ordered Hf<sub>0.5</sub>Ti<sub>0.5</sub>Si (P2<sub>1</sub>/m)
functional: GGA-PBE
N(E) within ~0.2 eV of E<sub>F</sub>: 0.269 states/eV per atom